{"compound": "ScZrPSe", "space_group": "R3m", "method": "DFT (r2SCAN)", "imaginary part of the interband dielectric function at 0.5 eV": 74, "imaginary part of the interband dielectric function at 0.75 eV": 43, "imaginary part of the interband dielectric function at 1 eV": 29, "imaginary part of the interband dielectric function at 1.25 eV": 21, "imaginary part of the interband dielectric function at 1.5 eV": 16, "imaginary part of the interband dielectric function at 2 eV": 9.0}
{"compound": "cubic Tl3InF6", "space_group": "Fm-3m", "method": "hybrid DFT (HSE06)", "computed band gap [eV]": 3.66}
{"compound": "rhombohedral La2ZnHfO6", "space_group": "R-3", "method": "DFT (r2SCAN)", "abs(CQ) for Zn [MHz]": 4.10, "highest-frequency Zn NQR line [MHz]": 1.23, "electric field gradient Vzz at Hf [×10²¹ V/m²]": 9.92, "η of the EFG at Hf": 0.00, "abs(CQ) for Hf [MHz]": 808, "highest-frequency Hf NQR line [MHz]": 173}
{"compound": "monoclinic K3Er2ScSe6", "space_group": "C2/m", "method": "r²SCAN+rVV10 shifted to the HSE06 gap", "RI (λ = 589 nm, ⊥ ab plane)": 2.34, "index of refraction for b-polarized light (589 nm)": 2.53, "n (E ∥ a, λ = 589 nm)": 2.53}
{"compound": "orthorhombic Sr2CaCu4O8", "space_group": "Cmmm", "method": "DFT (r2SCAN)", "volume-specific absorption cross-section σ_abs/V of a small sphere in H₂O (400–700 nm) [μm²/μm³]": 34, "volume-specific absorption cross-section σ_abs/V of a small sphere in H₂O (700–1350 nm) [μm²/μm³]": 15}
{"compound": "Sc4Rh7Sn6", "space_group": "Im-3m", "method": "DFT (r2SCAN)", "DOS(EF) [per eV per atom]": 0.45}
{"compound": "hexagonal EuZnSi", "space_group": "P63/mmc", "method": "DFT (r2SCAN)", "DOS(EF) [per eV per atom]": 0.65}
{"compound": "trigonal Cs2GdYO4", "space_group": "P-3m1", "method": "DFT (r2SCAN)", "nearest-neighbour Y–O distance [Å]": 2.34, "nearest-neighbour Gd–O distance [Å]": 2.36, "nearest-neighbour Cs–O distance [Å]": 3.07}